When Pb₄CdSTe₄ (space group R3̄m, #166) (-1.6% biaxial strain in the (0001) plane) is calculated with HSE06, the ε_zz (z normal to the (0001) plane) is 1.659 %.
We ran HSE06 on Cd₅ZnSSe₅ (space group R3, #146) (-0.5% biaxial strain in the (0001) plane) and found that its ε_zz (z normal to the (0001) plane) is 0.406 %.
We ran r2SCAN on Cs₃K₂AuSb₂ (space group R3̄m, #166) (+1.2% biaxial strain in the (0001) plane) and found that its ε_zz (z normal to the (0001) plane) is -0.282 %.
When Ba₂CaZn₃O₃S₃ (space group R3, #146) (-3% biaxial strain in the (0001) plane) is calculated with r2SCAN, the ε_zz (z normal to the (0001) plane) is 2.795 %.